crystal, space group, system, method, remark, result
Mg-In-Ga compound Mg6In2Ga, P-62m, "(10-10) surface plane, 20.8 Å slab", r²SCAN, -, work function 3.96 eV
Sr-Pd-Al compound SrPd2Al, Pmmn, -, r²SCAN, -, lattice constant a 4.299 Å; lattice constant b 6.922 Å; lattice constant c 5.956 Å; density 6.135 g/cm³; mean distance to the nearest neighbour 2.722 Å; shortest distance between two atoms 2.547 Å
Cu-Zn-Ga compound CuZn3Ga, Cmcm, "(010) surface plane, 17.2 Å slab", DFT-LDA, -, density of states within about 0.2 eV of the Fermi level 0.265 states/eV per atom
TiNi3Al4, I4/mmm, "(100) surface, 5.8 Å film", GGA-PBEsol, -, density of states within about 0.2 eV of the Fermi level 0.952 states/eV per atom; largest spin moment on one atom 0.000 μB
Ba-Ag-In compound Ba2Ag3In6, P-62m, "(10-10) surface plane, 14.9 Å slab", HISS, -, work function 3.01 eV
Mg2YSnN (magnesium yttrium tin nitride), P4/mmm, "Sn_{Y} (q = 0), 30-atom cell, μi = μi(pure element)", BEEF-vdW, doubtful: it includes the strain energy of another functional's geometry, defect formation energy 3.96 eV
CsPdBr3 (cesium palladium bromide), C2/c, "(110) surface plane, 19.0 Å slab", N12, doubtful: it includes the strain energy of another functional's geometry, surface energy 0.05 J/m²
MoNi2Al, P4/mmm, "(110) surface, 3.8 Å film", r²SCAN, -, surface energy 2.13 J/m²